OH-terminated monoclinic HfO₂(1̄11) (2.3 terminal and 2.3 bridging OH nm⁻²), reaction O-H* + Hf(NMe2)4 → O-Hf(NMe2)3* + HNMe2 (Hf(NMe2)4 = tetrakis(dimethylamido)hafnium) at a full inhibitor layer of (dimethylamino)trimethylsilane (bound by SiMe3(NMe2) + H* → SiC3H9* + C2H7N; 3.1 per nm²), 10 Pa gas pressure, 1.31 nm² cell by transition-state theory on optB88-vdW//r2SCAN+rVV10 (remark: not checked against measurements; from a constrained structure, not a true saddle; with estimated vibrations) => base-10 logarithm of the unimolecular rate constant from the adsorbed state in s⁻¹ at 250 °C -39.2
a-SiO₂ (4.1 OH/nm²), reaction O-H* + Ni(dmap)2 → O-Ni(dmap)* + Hdmap (Ni(dmap)2 = bis(1-dimethylamino-2-propoxo)nickel) at a full inhibitor layer of (dimethylamino)trimethylsilane (bound by SiMe3(NMe2) + H* → SiC3H9* + C2H7N; 2.8 per nm²), 10 Pa gas pressure, 1.45 nm² cell by transition-state theory on rev-vdW-DF2//r2SCAN+rVV10 (remark: not checked against measurements; crowded by its periodic images; from a constrained structure, not a true saddle; its electronic state is in doubt; one patch of a glass that a learned potential made; the slab has a lower form; with estimated vibrations) => base-10 logarithm of the unimolecular rate constant from the adsorbed state in s⁻¹ at 250 °C -23.8